Sr₂Pd₄AgIn₃ [P-4m2, no. 115]
functional: r2SCAN meta-GGA
reflectance at 450 nm: 50 %
reflectance at 550 nm: 61 %
reflectance at 633 nm: 72 %
reflectance at 650 nm: 73 %

Y₂Ni₂Ag [P4/mbm, no. 127]
functional: r2SCAN meta-GGA
E_form: -0.34 eV/atom

Hf₈C₃P₂N₃ [P-3m1, no. 164]
functional: r2SCAN meta-GGA
ε′(633 nm): -9.9
imaginary part of the relative permittivity at 633 nm: 23

siliceous ferrierite (SiO2) [Immm]
functional: r2SCAN meta-GGA
average QTAIM atomic volume of Si: 2.7 Å3
average QTAIM atomic volume of O: 18.6 Å3

RuRh2Zn [P4/mmm]
functional: r2SCAN meta-GGA
E_form: -0.18 eV/atom

LiSrRuF6 [P312]
functional: r2SCAN meta-GGA
total magnetic moment per atom: 0.11 μ_B/atom

Ba4CePd3O12 [C2/m]
functional: HSE06 hybrid DFT
theoretical electronic band gap: 3.42 eV

IrIn₃ [P4₂/mnm, no. 136]
functional: r2SCAN meta-GGA
modulus of rigidity: 52.9 GPa
modulus of elasticity: 134 GPa
Poisson's ratio (μ): 0.27
theoretical density: 9.91 g/cm³
bulk modulus −V(∂P/∂V): 94.8 GPa
Ranganathan–Ostoja-Starzewski anisotropy index: 0.21

Cu₃Sb(PO₄)₄ [Pm, no. 6]
functional: r2SCAN meta-GGA
largest spin magnetic moment in an atom-centered sphere: 0.95 μ_B

K₂UZrO₆ [Fm-3m, no. 225]
functional: r²SCAN shifted to the HSE06 gap
refractive index in the long-wavelength limit: 2.02
electronic dielectric constant: 4.10
real part of the complex refractive index at 589 nm: 2.08
Abbe value: 24
direct optical absorption onset E_onset at 1 μm⁻¹: 4.45 eV
theoretical energy difference ΔE (absorption onset minus band gap): 0.58 eV

LaNiIrGa₂ [I-4m2, no. 119]
functional: r2SCAN meta-GGA
reflectance at 450 nm: 48 %
reflectance at 550 nm: 49 %
reflectance at 633 nm: 56 %
reflectance at 650 nm: 57 %

SrAu₈Bi₃ [R3m, no. 160]
functional: r2SCAN meta-GGA
average volume per atom: 21.9 A^3/atom

RbV₃O₆(SeO₃)₂ [P6₃, no. 173]
functional: r2SCAN meta-GGA
2p orbital population per O atom (occupied states): 4.8
occupied O 2p band center relative to the valence band maximum: -2.54 eV

gamma-SrRh₂As₂
functional: r2SCAN meta-GGA
intraband plasma frequency: 4.07 eV
root-mean-square Fermi velocity: 4.59 ×10⁵ m/s
product of electrical resistivity ρ and carrier mean free path λ: 14.8 ×10⁻¹⁶ Ω m²
min. plasma freq.: 3.91 eV
largest principal value of ωp: 4.15 eV
resistivity scaling figure of merit ρλ for the best axis: 13.9 ×10⁻¹⁶ Ω m²

Nb12ZnIn3 [Pmmm]
functional: r2SCAN meta-GGA
width of the energy range where the principal components of Re ε differ in sign: 0.00 eV
mean imaginary dielectric constant ε₂ due to interband transitions at wavelengths of 800 to 2500 nm: 48

FrAs₄O₆Cl [P6/mmm, no. 191]
functional: r²SCAN+rVV10
Vzz(O): 10.2 ×10²¹ V/m²
quadrupole asymmetry parameter for oxygen: 0.90
magnitude of e²qQ/h at the O site: 6.30 MHz
maximum oxygen nuclear quadrupole resonance (NQR) frequency: 1.69 MHz
Vzz(Cl): 0.026 ×10²¹ V/m²
quadrupole asymmetry parameter for chlorine: 0.00

ZrZnGe [I4/mmm, no. 139]
functional: r2SCAN meta-GGA
Zr-4d N(EF) per eV per Zr atom: 0.63
Zn-3d N(EF) per eV per Zn atom: 0.013
Ge-4s N(EF) per eV per Ge atom: 0.014
Ge-4p N(EF) per eV per Ge atom: 0.29

Li₄Cr₂(HPO₄)₃(PO₄) [P1, no. 1]
functional: r²SCAN+U
E_form: -2.29 eV/atom

AgAl₇ [Fmmm, no. 69]
functional: r2SCAN meta-GGA
C_abs/V of a small sphere in water (400–700 nm): 4.6 μm²/μm³
C_abs/V of a small sphere in water (700–1350 nm): 1.2 μm²/μm³

Ba4InBi4 [P42/nmc]
functional: r²SCAN+rVV10
theoretical electronic band gap: 0.00 eV

KCdZn₂(BO₃)₂F [P-31c, no. 163]
functional: r²SCAN shifted to the HSE06 gap
ordinary-ray index of refraction at a wavelength of 589 nm: 1.70
index of refraction along c at a wavelength of 589 nm: 1.62

AlHS [Pnnm, no. 58]
functional: r²SCAN+rVV10
in-plane electron mass: 0.43 mₑ
electron density-of-states effective mass: 0.56 mₑ
Nc at 300 K: 1.1e+19 per cm³
energy separation between the two lowest conduction bands: 0.24 eV
effective mass of holes: 1.4 mₑ
intralayer hole effective mass: 1.8 mₑ

Ba2ZnGa3 [Fmmm]
functional: r2SCAN meta-GGA
unscreened Drude ħω_p: 3.06 eV
minimum Drude plasma frequency over polarization directions: 1.37 eV
lowest plasmon frequency: 10.04 eV
−ε′/ε″ (633 nm): 0.50
solar absorptance of an opaque sample: 48 %
luminous transmittance T_lum for a 10 nm thin film: 54 %

MoZn₆ [Fm-3m, no. 225]
functional: r2SCAN meta-GGA
average QTAIM atomic volume of Mo: 17.0 Å3
average QTAIM atomic volume of Zn: 15.6 Å3

Li₃Pu₂ZrS₆ [C2/m, no. 12]
functional: r2SCAN meta-GGA
magnetic moment at the Pu site: 4.86 μ_B
magnetic moment at the Zr site: 0.25 μ_B

MnWMoO₆ [Pc, no. 7]
functional: HSE06 hybrid DFT
theoretical electronic band gap: 1.25 eV

BaMgZn₂Al [I-4m2, no. 119]
functional: r2SCAN meta-GGA
modulus of rigidity: 26.4 GPa
modulus of elasticity: 66.1 GPa
Poisson's ratio (μ): 0.25
theoretical density: 4.45 g/cm³
bulk modulus −V(∂P/∂V): 44.0 GPa
Ranganathan–Ostoja-Starzewski anisotropy index: 0.61

CaCu₃Ga₂Ru₂O₁₂ [C2/m, no. 12]
functional: r²SCAN+U
total magnetic moment per atom: 0.15 μ_B/atom

Nd₂Fe₂O₃Se₂ [I4/mmm, no. 139]
functional: r2SCAN meta-GGA
remark: 4f levels left out
energy above the convex hull: 47 meV per atom
theoretical density: 6.65 g/cm³
total mag. moment w/o 4f contribution: 0.00 μB per formula unit

Mg₂Pd₃Sn₂ [R3m, no. 160]
functional: r2SCAN meta-GGA
E_form: -0.64 eV/atom

CsPr₂Ag₃Te₅ [Cmcm, no. 63]
functional: r²SCAN+rVV10
average QTAIM atomic volume of Cs: 37.0 Å3
average QTAIM atomic volume of Ag: 23.3 Å3
average QTAIM atomic volume of Pr: 21.8 Å3
average QTAIM atomic volume of Te: 40.8 Å3

Gd₃Mg₂Au₃Al [Amm2, no. 38], 155Gd Mössbauer effect
functional: r2SCAN meta-GGA
average Mössbauer isomer shift (IS) referenced to a source in a matrix of SmPd₃: 0.31 mm/s